First-principles data

Calculations on U4Ir8Si8H (space group Fmm2) (no spin) with DFT-r2SCAN yield a volumetric mass density of 13.97 g cm⁻³, a cohesive energy (E_coh) of 6.41 eV atom⁻¹ and an electronic density of states at the Fermi level N(EF) of 0.89 per eV per atom.
Calculations on PbSnGe2S4 (space group Pm) with rev-vdW-DF2 yield a volumetric mass density of 5.31 g cm⁻³ and an energy relative to competing phases of 38 meV per atom.
With DFT-r2SCAN, we obtain for the Rh-In-Sn compound Rh2In2Sn (space group Immm) a volumetric mass density of 9.59 g cm⁻³, an energy relative to competing phases of 30 meV per atom, a cohesive energy (E_coh) of 4.21 eV atom⁻¹ and an electronic density of states at the Fermi level N(EF) of 0.55 per eV per atom.
With DFT-r2SCAN, we obtain for LiCaSb (space group Pnma) a volumetric mass density of 3.80 g cm⁻³, an energy relative to competing phases of -85 meV per atom and a cohesive energy (E_coh) of 3.18 eV atom⁻¹.
With r2SCAN+rVV10, we obtain for the Yb-Ga compound YbGa5 (space group I4/mmm) a volumetric mass density of 7.59 g cm⁻³, an energy relative to competing phases of 2 meV per atom, a cohesive energy (E_coh) of 3.27 eV atom⁻¹ and an electronic density of states at the Fermi level N(EF) of 0.28 per eV per atom.
With rev-vdW-DF2, we obtain for Sm2SiI2 (space group R-3m) a volumetric mass density of 5.80 g cm⁻³, an energy relative to competing phases of -5 meV per atom and an electronic density of states at the Fermi level N(EF) of 0.15 per eV per atom.
Calculations on the sodium magnesium zinc hydride Na2MgZnH6 (space group R-3) with DFT-r2SCAN yield a volumetric mass density of 2.28 g cm⁻³, an energy relative to competing phases of 70 meV per atom and a cohesive energy (E_coh) of 2.11 eV atom⁻¹.
With r2SCAN+rVV10, we obtain for the barium zirconium titanium oxide Ba3ZrTi2O9 (space group Cm) a volumetric mass density of 6.18 g cm⁻³, an energy relative to competing phases of 3 meV per atom and a cohesive energy (E_coh) of 6.75 eV atom⁻¹.
Calculations on the Ti-Fe-Co compound TiFeCo (space group Imma) with DFT-r2SCAN yield a volumetric mass density of 6.96 g cm⁻³, an energy relative to competing phases of 69 meV per atom, a cohesive energy (E_coh) of 4.93 eV atom⁻¹ and an electronic density of states at the Fermi level N(EF) of 0.92 per eV per atom.
Calculations on LiSbO2 (space group C2/c) with optB86b-vdW yield a volumetric mass density of 4.39 g cm⁻³ and an energy relative to competing phases of 48 meV per atom.
Calculations on cadmium dibromide (space group R-3m) with r2SCAN+D4 yield a volumetric mass density of 5.14 g cm⁻³ and an energy relative to competing phases of -110 meV per atom. In the lab, CdBr2 (hexagonal) shows a density of 5.19 g/cm³ (298 K).
Calculations on Mg ZIF with 2-F linkers containing H at the 4,5-positions with the DFT code (rVV10) yield a density (calc.) of 0.747 g cm⁻³ and a LCD of 12.0 angstrom.
With DFT-PBE, we obtain for CrB-type niobium monoboride a volumetric mass density of 7.51 g cm⁻³, an energy relative to competing phases of -45 meV per atom, a cohesive energy (E_coh) of 7.42 eV atom⁻¹ and an electronic density of states at the Fermi level N(EF) of 0.25 per eV per atom. In the lab, it shows a density of 7.5 g/cm³.
Calculations on LaNi2ThN4 (space group I-42m) with DFT-r2SCAN yield a volumetric mass density of 8.69 g cm⁻³, an energy relative to competing phases of 80 meV per atom, a cohesive energy (E_coh) of 5.64 eV atom⁻¹ and an electronic density of states at the Fermi level N(EF) of 0.48 per eV per atom.
With DFT-r2SCAN, we obtain for the radium iridium silicide RaIr2Si2 (space group I4/mmm) a volumetric mass density of 10.21 g cm⁻³, an energy relative to competing phases of 46 meV per atom, a cohesive energy (E_coh) of 5.83 eV atom⁻¹ and an electronic density of states at the Fermi level N(EF) of 0.24 per eV per atom.
Calculations on the barium titanium oxide Ba3TiO5 (space group P6_3mc) with DFT-r2SCAN yield a volumetric mass density of 5.04 g cm⁻³, an energy relative to competing phases of 14 meV per atom and a cohesive energy (E_coh) of 5.94 eV atom⁻¹.
With DFT-PBE, we obtain for the Ba-Pt-Au compound Ba2PtAu (space group Amm2) a volumetric mass density of 8.63 g cm⁻³, an energy relative to competing phases of 18 meV per atom, a cohesive energy (E_coh) of 3.84 eV atom⁻¹ and an electronic density of states at the Fermi level N(EF) of 0.56 per eV per atom.
Calculations on the Mg-Hf-Pd compound Mg3Hf3Pd2 (space group P4/mmm) with DFT-PBEsol yield a volumetric mass density of 8.92 g cm⁻³ and an electronic density of states at the Fermi level N(EF) of 0.57 per eV per atom.
Calculations on orthorhombic bismuth metasilicate (space group Cmc2_1) with DFT-r2SCAN yield a volumetric mass density of 7.82 g cm⁻³, an energy relative to competing phases of 11 meV per atom and a cohesive energy (E_coh) of 4.91 eV atom⁻¹.
Calculations on KIr2B2H (space group P4/mmm) with DFT-r2SCAN yield a volumetric mass density of 8.07 g cm⁻³, an energy relative to competing phases of -89 meV per atom, a cohesive energy (E_coh) of 5.33 eV atom⁻¹ and an electronic density of states at the Fermi level N(EF) of 0.08 per eV per atom.
Calculations on Hf2CS MAX phase with r2SCAN+rVV10 yield a volumetric mass density of 11.30 g cm⁻³, a cohesive energy (E_coh) of 7.57 eV atom⁻¹ and an electronic density of states at the Fermi level N(EF) of 0.143 per eV per atom.
With DFT-r2SCAN, we obtain for the Ba-Pd-In compound Ba2Pd2In (space group Immm) a volumetric mass density of 7.03 g cm⁻³, an energy relative to competing phases of 36 meV per atom, a cohesive energy (E_coh) of 3.55 eV atom⁻¹ and an electronic density of states at the Fermi level N(EF) of 0.58 per eV per atom.
With DFT-PBEsol, we obtain for the silver magnesium bromide Ag2MgBr4 (space group Fd-3m) a volumetric mass density of 4.99 g cm⁻³.
Calculations on the Ba-La-Ga compound BaLaGa (space group Pmmn) with r2SCAN+rVV10 yield a volumetric mass density of 4.84 g cm⁻³, an energy relative to competing phases of 29 meV per atom, a cohesive energy (E_coh) of 3.59 eV atom⁻¹ and an electronic density of states at the Fermi level N(EF) of 0.85 per eV per atom.